{"formula": "Y3Cu2", "sg": "Cmmm", "xc": "MS0", "remark": "doubtful: it includes the strain energy of another functional's geometry", "ΔE_f [eV/atom]": -0.21}
{"formula": "GaAl3As2Sb2(11-20)", "sg": "P3m1", "case": "6.3 Å thick layer", "xc": "DFT (LDA)", "E_vac − E_VBM [eV]": 5.18}